compound	symmetry	case	theory	remark	result	lab value
CoCu	P-3m1	-	DFT-PBEsol	-	aggregate compressional wave velocity VP 5.661 km/s; aggregate shear-wave velocity VS 2.915 km/s; θD from the mean sound velocity 438.8 K	-
Co₂RhIr	Pmm2, No. 25	-	RPBE	-	total magnetic moment per atom 1.0 μ_B/atom	-
SnGe	P3m1	-	DFT-PBEsol	-	cell length a 4.316 angstrom; cell length c 14.22 angstrom	-
Cs₃KPd₂Cl₈	Fmmm, No. 69	-	DFT-PBEsol	-	ρ_calc 3.242 g/cm^3; mean nearest-neighbour (NN) spacing 2.611 angstrom; cell length a 8.996 angstrom; lattice constant b 14.24 angstrom; cell length c 14.95 angstrom; average bond length from Cs to its 8 closest atoms 3.480 angstrom	-
chalcopyrite AgGaS2	I-42d	neutral Ag vacancy, 32-atom cell, from the pure elements	DFT-PBE	-	formation enthalpy 1.0 eV	-
RbAlHf₂S₄O₂	Cmmm, No. 65	-	DFT-PBE	-	hole effective mass (harmonic mean over directions) 0.774 m₀	-
Nb6AlSn	Pm-3	-	SCAN	-	V/N 18 Å³/atom	-
Mg₂OsH₆(111) surface	Fm-3m, No. 225	thickness t = 11.5 Å	SCAN	-	computed band-gap energy 3.7 eV	-
HfZr₂TiSi₈	Cm, No. 8	neutral Ti_{Zr}, 24 atoms/cell	DFT-PBE	-	density of states within about 0.4 eV of the Fermi energy 0.282 states/eV per atom	-
cubic diamond (C)	-	(111) surface plane, H-passivated thin film, t = 12.3 Å	DFT-r2SCAN	-	computed band-gap energy 3.2 eV	bulk C (diamond, Fd-3m): band gap = 5.5 eV (bulk)
CuCl	P42/ncm	sheet, 2 layers	DFT (LDA)	-	electron affinity (EA) 3.8 eV	-
α-quartz SiO₂(0001) surface	P3₂21, No. 154	thickness t = 7.3 Å	DFT-r2SCAN	-	ionization energy 8.8 eV	SiO2 (amorphous): ionisation energy = 9.4 eV
Co(001) surface	Fm-3m, No. 225	thickness t = 14.0 Å	DFT-PBEsol	-	E_surf 2.9 J/m2	Co (Fm-3m): mean surface energy = 2.282 J/m² (high temperature, near melting point)
LiMg2Pt	Fm-3m	(110) surface, 11.3 Å film	DFT-PBE	-	workfunction 3.8 eV	-
TaNbGa₆(010) surface	C2/m, No. 12	thickness t = 9.6 Å	DFT-PBE	-	E_surf 1.4 J/m2	-
NbWTe₃Se	-	2D sheet	DFT-r2SCAN	-	computed band-gap energy 0.0 eV	-
MnFeP₂Te₆	-	2D sheet	DFT (LDA)	-	computed band-gap energy 0.0 eV	-
chalcopyrite ZnGeP2	I-42d	(110) surface, 5.8 Å film	DFT-PBEsol	-	electron affinity (EA) 5.1 eV	ZnGeP2 (I-42d): electron affinity = 3.58 eV
TiZrN2	P4/mmm	(110) surface, 11.0 Å film	DFT-r2SCAN	-	mean nearest-neighbour (NN) spacing 2.162 angstrom; separation of the film's two opposite outermost atomic planes 9.001 angstrom; smallest interatomic separation 2.048 angstrom	-
Hf₂CN(110) surface	P4/mmm, No. 123	thickness t = 4.5 Å	rev-vdW-DF2	-	E_surf 2.1 J/m2	-
TlIn	R-3m, No. 166	Pb_{In}, 1 out of 16	DFT-PBE	-	substitution energy -0.1 eV	-
TiMoN₂	P3m1, No. 156	In_{Mo} (site 2 of 2), 1 out of 8	LAK	-	density of states within about 0.4 eV of the Fermi energy 0.504 states/eV per atom	-
PbCdTe₂	R-3m, No. 166	-	DFT-PBE	doubtful: it includes the strain energy of another functional's geometry	formation energy -0.3 eV atom⁻¹	-
Ge(111) surface	-	H-passivated thin film, t = 9.8 Å	PBE+D3(BJ)	-	ionization energy 4.5 eV	-
MgW(100) surface	Cmmm, No. 65	thickness t = 11.8 Å	DFT-PBE	-	mean nearest-neighbour (NN) spacing 2.702 angstrom; separation of the film's two opposite outermost atomic planes 10.51 angstrom; smallest interatomic separation 2.578 angstrom	-
MoVS4	P-6m2	Te substituting for S (next to 3 Mo), 1 in 16	SevenNet-l3i5 (machine-learned potential)	doubtful: it includes the strain energy of another functional's geometry	substitution energy 1.1 eV	-
TiNbO₄(100) surface	I-4m2, No. 119	thickness t = 5.9 Å	RPBE	-	density of states within about 0.2 eV of the Fermi energy 0.357 states/eV per atom; spin polarization around the Fermi energy 30.59 %; maximum atom-resolved spin moment 0.216 μB	-
VMoH(010) surface	Cm, No. 8	thickness t = 4.7 Å	AM05	-	density of states within about 0.2 eV of the Fermi energy 0.852 states/eV per atom	-
GeSb₂Te₄	R-3m, No. 166	neutral Vac_{Sb}, 28 atoms/cell	DFT-r2SCAN	-	mean outward relaxation of the nearest neighbours around the defect -0.152 angstrom; maximum host-atom displacement 0.276 angstrom	-
In3Se2S	Cm	sheet, 2 layers	PBE+D3(BJ)	-	ionization energy 5.8 eV	-
Al₄P₃As	R3m, No. 160	Ge_{P} (site 2 of 3), 1 out of 12	DFT-PBEsol	doubtful: the moment doesn't fit the electron count, so bands are partly filled on this k-mesh	computed widest band gap in the vicinity of the Fermi level 0.750 eV; computed energy gap between occupied and unoccupied states 0.000 eV	-
TiSi₂	-	thin film exposing the (010) face, thickness: approx. 10 Å	DFT-PBE	-	computed band-gap energy 0.0 eV	-